Crystal	System	Method	Remark	Nearest-neighbour distance d$_{NN}$ of Mg (neighbour: O), charge +4 [Å]	Mg displacement from the ideal lattice site, charge state +4 [Å]	Nearest-neighbour distance d$_{NN}$ of Mg (neighbour: O), charge +3 [Å]	Mg displacement from the ideal lattice site, charge state +3 [Å]
zircon-type HfSiO$_{4}$	substitutional Mg on the Si site	DD-RSH-CAM	this charge state isn't settled	1.90	2.20	1.90	1.82